Computed values

1. Al4 O8 Si1 (C2/m): r²SCAN theoretical least direct gap 5.58 eV [experiment: Al4 O8 Si1 (mullite, Pbam): band gap = 7.7 eV (single crystal, 2:1-mullite)]
2. N1 O2 Pr1 Zr1 (P21/c): HSE06 (remark: 4f levels left out) theoretical least direct gap 3.20 eV, theoretical band gap with spin-orbit coupling 3.19 eV